First-principles data

1. Pd₄Cu₃H₃ (No. 146): r2SCAN+rVV10 heat of formation -0.05 eV per atom